Calculated properties

Crystal, Symmetry, Case, Functional, Remark, Result
Br_Si defect 2.5 Å beneath the Ni/Si-terminated (111) surface of NiSi, -, lattice parameters b < a < c, BEEF-vdW on rescaled rev-vdW-DF2 geometries, the same calculation in rev-vdW-DF2 missed its lab check on pure metals, "substitution energy (Br taken from gaseous HBr minus ½ H2, Si returned to solid Si) 3.24 eV; segregation energy (from the like site 4.9 Å deep, negative if this site is favored) -0.03 eV"
(110)-oriented twin boundary within monoclinic ZrO2, -, -, r2SCAN meta-GGA, not checked against measurements; a lower structure may exist, grain boundary energy 0.455 J/m²; excess volume per area 0.00 Å
low-density amorphous InGaZnO4 (5.53 g/cm³), -, "Zn atom (bonded to 4 O; 2.48 Å from the defect) at an O vacancy holding one H (charge +1; as H on metal; the missing O was bonded to 1 Ga and 2 Zn; nearest metals Zn at 2.1 Å, Ga at 2.2 Å, Zn at 2.5 Å, Zn at 3.3 Å and Ga at 3.8 Å)", HSE06 on r²SCAN geometries, such values missed their lab check; a learned potential made the glass; includes a lasting rearrangement of the glass, quadrupole coupling C_Q of ⁶⁷Zn -27.5 MHz
gaseous SiOF2, -, name: difluorooxosilicon, ωB97X-D3(BJ), -, harmonic wavenumber (mode 1 of 6 in ascending order) 340 cm-1; harmonic wavenumber (mode 2 of 6 in ascending order) 350 cm-1; harmonic wavenumber (mode 3 of 6 in ascending order) 374 cm-1; harmonic wavenumber (mode 4 of 6 in ascending order) 840 cm-1; harmonic wavenumber (mode 5 of 6 in ascending order) 1001 cm-1; harmonic wavenumber (mode 6 of 6 in ascending order) 1351 cm-1
single gas-phase pair of neutral B and Al atoms, -, "aluminum projectile, boron target at rest, energies in the laboratory system, classical scattering by the repulsive branch of the lowest state identified", scalar-relativistic r²SCAN, not checked against measurements, nuclear stopping cross section (at 350 eV) 241 eV Å²; nuclear stopping cross section (at 1049 eV) 346 eV Å²; nuclear stopping cross section (at 3496 eV) 454 eV Å²; nuclear stopping cross section (at 10488 eV) 449 eV Å²
w-Al0.75Sc0.25N:Lu with Lu at 12.5% of cation sites, -, "fully relaxed Al30Sc12Lu6N48 supercell, one special quasi-random structure", r2SCAN meta-GGA, -, longitudinal sound speed along c at open circuit 7.56 km/s
monoclinic hafnium(IV) oxide, -, "substitutional Ni impurity at the Hf site, +2 charge state, S = 1, near-C1 symmetry", HSE06 hybrid DFT, "a lower, rearranged state exists", net spin on all the Hf atoms -0.06 electrons; net spin on all the Ni atoms -0.05 electrons; net spin on all the O atoms 2.10 electrons
alpha-quartz silicon(IV) oxide, P3_221, "substitutional Ga impurity at the Si site, charge +1, spin 1, about C1 symmetry, nucleus: Si with 4 O at 1.58 to 1.69 Å, 1.69 Å from the atom with the most spin, the higher in isotropic coupling's size of 2 such", PBEsol on HSE06 geometries, "HSE06, which gave the structure, may spread the hole too far; the isotropic part lacks core polarization", isotropic ²⁹Si hyperfine coupling a 11.5 MHz; axial ²⁹Si hyperfine coupling b (A∥ = a + 2b) -0.23 MHz
single gas-phase pair of neutral Tc and W atoms, -, "technetium projectile, tungsten target at rest, energies in the laboratory system, classical scattering by the repulsive branch of the lowest state identified", scalar-relativistic r²SCAN, not checked against measurements, nuclear stopping cross section (at 153 eV) 322 eV Å²; nuclear stopping cross section (at 460 eV) 665 eV Å²; nuclear stopping cross section (at 1533 eV) 1330 eV Å²; nuclear stopping cross section (at 4598 eV) 2260 eV Å²
the reaction CH3CH2CH2* → CH3CHCH2* + H* on Al/Co-terminated CoAl(110), -, -, optB88-vdW//rev-vdW-DF2, not checked against measurements, reaction energy (each species adsorbed separately) -0.67 eV
"amorphous Si3N4 with 4.3 NH2 and 4.3 NH per nm², carrying the product of Ru(chd)(CO)3 → Ru(chd)(CO)2* + CO", -, "reaction Ru(chd)(CO)2* + H2 → Ru(chd)(CO)2(H2) (which leaves the surface), 1.16 nm² cell, gas at 10 Pa", transition-state theory on rev-vdW-DF2//r²SCAN+rVV10, not checked against measurements; its edge-sharing tetrahedra may be unusually reactive; one patch of a glass that a learned potential made; the slab has a lower form, "log10 of the net rate per site in s⁻¹, ignoring competing reactions (150 °C) -4.6; log10 of the net rate per site in s⁻¹, ignoring competing reactions (250 °C) -2.9; log10 of the net rate per site in s⁻¹, ignoring competing reactions (350 °C) -1.7; log10 of the net rate per site in s⁻¹, ignoring competing reactions (450 °C) -0.9"
aqueous [Mo(OH)3(H2O)3]⁺, -, "distorted octahedral, triplet", B3LYP-D4/C-PCM with no outer waters, -, highest harmonic wavenumber 3825 cm-1
first intermediate in the aqueous cleavage of the Si-O bond of Si(OH)3-OSiH3 (a cluster model of SiO2) by water (helped by acetic acid), -, "3 further explicit waters, etchant at 1 mol/L, associative path; at this point: adduct", B3LYP-D4/C-PCM, -, Si-O distance (bond to the leaving group) 1.707 Å
amorphous Al2O3 with 7.2 OH per nm², -, "reaction O-H* + Mo(NtBu)2(NMe2)2 → O-Mo(NtBu)(NHtBu)(NMe2)2* (Mo(NtBu)2(NMe2)2 = bis(tert-butylimido)bis(dimethylamido)molybdenum), 2.22 nm² cell", HSE06-D3(BJ)//r²SCAN+rVV10, not checked against measurements; one patch of a glass that a learned potential made; the product is barely a minimum; the slab has a lower form, reaction energy (from the separated reactants to the adsorbed products) -1.71 eV
Si30C10O55H30 model of organosilicate glass (SiCOH) with a methyl-to-silicon ratio of 1:3, -, "reaction Si-CH3 + H2O → Si-OH + CH4 of one molecule with one Si-CH3 bond, one bond selected for low E_TS, r = 1.83 Å, θ(Si–C–X) = 110°/111°/112°, nearest neighbors of attacked Si: 3 O and 1 C, of leaving C: 3 H and 1 Si", r²SCAN+rVV10, this method missed its lab check on reaction energies; the glass is a bond-switching model, "reaction energy (from the free gas and the empty glass, with the by-product removed to the gas, negative if favourable) -1.30 eV"
gas-phase reaction NiI2 → NiI + I, -, -, a collision-limit estimate on ωB97M(2)//PBE0-D3(BJ), not checked against measurements; spin-orbit coupling is treated only roughly, log10 of an upper bound on the high-pressure rate constant in s⁻¹ (200 °C) -8.2; log10 of an upper bound on the high-pressure rate constant in s⁻¹ (300 °C) -3.9; log10 of an upper bound on the high-pressure rate constant in s⁻¹ (400 °C) -0.9